First-principles data

- NaCa2SbO (P4/mmm, #123): r2SCAN mean Bader charge (Na) 0.82 e, mean Bader charge (Ca) 1.43 e, mean Bader charge (Sb) -2.12 e, mean Bader charge (O) -1.57 e
- Ba2VO4 (I4/mmm): r2SCAN+U mean Bader charge (Ba) 1.54 e, mean Bader charge (V) 2.18 e, mean Bader charge (O) -1.32 e
- Co3Sn7 (Im-3m, #229): r2SCAN mean Bader charge (Co) -0.49 e, mean Bader charge (Sn) 0.21 e
- BaYAuSe2S (Cmcm, #63): r2SCAN+rVV10 mean Bader charge (Ba) 1.46 e, mean Bader charge (Y) 1.98 e, mean Bader charge (Au) -0.17 e, mean Bader charge (Se) -1.10 e, mean Bader charge (S) -1.08 e
- SrGa3(BO3)4 (R32, #155): r2SCAN mean Bader charge (Sr) 1.66 e, mean Bader charge (Ga) 2.09 e, mean Bader charge (B) 2.43 e, mean Bader charge (O) -1.47 e
- CaAu2Ge2 (I4/mmm, #139): r2SCAN mean Bader charge (Ca) 1.46 e, mean Bader charge (Au) -0.70 e, mean Bader charge (Ge) -0.03 e
- Sr6Bi2SbI3 (C2/m, #12): r2SCAN+rVV10 mean Bader charge (Sr) 1.43 e, mean Bader charge (Bi) -1.97 e, mean Bader charge (Sb) -2.01 e, mean Bader charge (I) -0.89 e
- CaHfNi4Si4 (P4/mmm): r2SCAN mean Bader charge (Ca) 1.36 e, mean Bader charge (Hf) 1.77 e, mean Bader charge (Ni) -0.64 e, mean Bader charge (Si) -0.14 e
- Co3Ni3Pt (P63/m): r2SCAN mean Bader charge (Co) 0.33 e, mean Bader charge (Ni) -0.04 e, mean Bader charge (Pt) -0.88 e
- AgAl3 (Pmmn, #59): r2SCAN mean Bader charge (Ag) -0.72 e, mean Bader charge (Al) 0.24 e
- ordered KSn0.5Ge0.5Cl3 (R3, #146): r2SCAN+rVV10 mean Bader charge (K) 0.88 e, mean Bader charge (Sn) 1.29 e, mean Bader charge (Ge) 1.17 e, mean Bader charge (Cl) -0.70 e
- AcPd2F8 (Immm, #71): r2SCAN mean Bader charge (Pd) 1.40 e, mean Bader charge (Ac) 2.53 e, mean Bader charge (F) -0.66 e
- ScCo6Ge6 (Imm2, #44): r2SCAN mean Bader charge (Sc) 1.57 e, mean Bader charge (Co) -0.19 e, mean Bader charge (Ge) -0.08 e
- Zr2CoIr2CuAl2 (P-4m2, #115): r2SCAN mean Bader charge (Zr) 1.66 e, mean Bader charge (Co) -0.55 e, mean Bader charge (Ir) -2.75 e, mean Bader charge (Cu) -0.54 e, mean Bader charge (Al) 1.64 e
- Ba3AcMn2O8 (Amm2): r2SCAN+U mean Bader charge (Ba) 1.53 e, mean Bader charge (Mn) 1.86 e, mean Bader charge (Ac) 2.24 e, mean Bader charge (O) -1.32 e
- YNi2 (Fd-3m, #227): r2SCAN mean Bader charge (Y) 1.48 e, mean Bader charge (Ni) -0.74 e
- Cs3Ca2PbI9 (P-3m1, #164): r2SCAN+rVV10 mean Bader charge (Cs) 0.88 e, mean Bader charge (Ca) 1.51 e, mean Bader charge (Pb) 1.04 e, mean Bader charge (I) -0.74 e
- Ba2Sc3Sn4 (P21/c, #14): r2SCAN mean Bader charge (Ba) 1.15 e, mean Bader charge (Sc) 1.44 e, mean Bader charge (Sn) -1.66 e
- MgInRhO4 (P4122): r2SCAN mean Bader charge (Mg) 1.76 e, mean Bader charge (In) 1.84 e, mean Bader charge (Rh) 1.36 e, mean Bader charge (O) -1.24 e
- NaBa3SbO6 (R-3c, #167): r2SCAN mean Bader charge (Na) 0.86 e, mean Bader charge (Ba) 1.56 e, mean Bader charge (Sb) 2.91 e, mean Bader charge (O) -1.41 e
- Mg3Pd2Ag2 (C2/m, #12): r2SCAN mean Bader charge (Mg) 1.57 e, mean Bader charge (Pd) -1.57 e, mean Bader charge (Ag) -0.78 e
- La2IrGe3 (Pmm2): r2SCAN mean Bader charge (La) 1.57 e, mean Bader charge (Ir) -1.38 e, mean Bader charge (Ge) -0.58 e
- BiBS3O12 (C2/c): r2SCAN mean Bader charge (Bi) 2.33 e, mean Bader charge (B) 2.46 e, mean Bader charge (S) 4.11 e, mean Bader charge (O) -1.43 e
- Ag2ZnAl (P2/m, #10): r2SCAN mean Bader charge (Ag) -0.42 e, mean Bader charge (Zn) 0.02 e, mean Bader charge (Al) 0.83 e
- RbPa3S6 (P21/m, #11): r2SCAN+rVV10 mean Bader charge (Rb) 0.81 e, mean Bader charge (Pa) 2.16 e, mean Bader charge (S) -1.21 e
- Ti3GeO7 (P21/m, #11): r2SCAN+U mean Bader charge (Ti) 2.39 e, mean Bader charge (Ge) 1.37 e, mean Bader charge (O) -1.22 e
- Au2InTe (P4/mmm): r2SCAN mean Bader charge (Au) -0.51 e, mean Bader charge (In) 0.76 e, mean Bader charge (Te) 0.26 e
- Cu2HgMnS4 (I-42m): r2SCAN mean Bader charge (Cu) 0.64 e, mean Bader charge (Hg) 0.58 e, mean Bader charge (Mn) 1.23 e, mean Bader charge (S) -0.77 e
- CaFeV(P2O7)2 (P1, #1): r2SCAN+U mean Bader charge (Ca) 1.67 e, mean Bader charge (Fe) 2.08 e, mean Bader charge (V) 2.09 e, mean Bader charge (P) 3.88 e, mean Bader charge (O) -1.53 e
- V5NiRu6 (Immm, #71): r2SCAN mean Bader charge (V) 1.15 e, mean Bader charge (Ni) -0.12 e, mean Bader charge (Ru) -0.94 e
- BaPdAg2In4 (R-3m, #166): r2SCAN mean Bader charge (Ba) 1.25 e, mean Bader charge (Pd) -0.68 e, mean Bader charge (Ag) -0.48 e, mean Bader charge (In) 0.10 e
- Zr2Sb (I4/mmm, #139): r2SCAN mean Bader charge (Zr) 0.92 e, mean Bader charge (Sb) -1.84 e